DFT results

Within r2SCAN, N on O's site near the interface of amorphous SiO2 on amorphous InGaZnO4 (model 2) (1.5 Å into the amorphous InGaZnO4 from interface 1) (remark: one site in one model; shallow levels aren't counted; the defect moves or rebonds away from this site; includes a wider rearrangement of the stack; a more oxidized form may be more stable) is found to have a stable charge state at the a-InGaZnO$_4$ VBM of 5 e.
substitutional zinc (Zn_Hf) near the interface in an amorphous HfO$_2$-on-InGaZnO$_4$ stack, both layers amorphous (5.5 Å into the amorphous HfO2 from interface 2, at a site bonded to 7 O) was studied in HISS (remark: one site in one model; shallow levels aren't counted), where its stable charge state at the a-InGaZnO$_4$ VBM equals 0.00 e and its stable charge state at the CBM of amorphous InGaZnO$_4$ equals -2 e.
O-site N with added H close to the a-Al$_2$O$_3$/a-InGaZnO$_4$ interface (0.6 Å into the amorphous InGaZnO4 from interface 2) was studied in HSE06 (remark: one site in one model; shallow levels aren't counted; the passivant doesn't stay bonded at the defect; includes a wider rearrangement of the stack; a more oxidized form may be more stable), where its stable charge state at the a-InGaZnO$_4$ VBM equals 6 e and its stable charge state at the CBM of amorphous InGaZnO$_4$ equals 0.00 e.